First-principles data

DFT (PBEsol) predicts that the band of the O-H stretch of OH bonded to Si (one mode per cell) at the reacting site before the step O-Hf(C5H5)(OH)2* + H2O → O-Hf(OH)3* + CpH (earlier: HfCp(NMe2)3 binds at O-H and loses NMe2 as HNMe2, then H2O replaces the grafted group's NMe2 with OH, releasing HNMe2 (twice)) on α-cristobalite SiO$_{2}$(101) with a single-silanol density of 4.9 nm⁻² (computational cell 1.6 nm² in area) (remark: such values missed their lab check in r2SCAN+rVV10) has a wave number (harmonic) of 3619 cm^-1.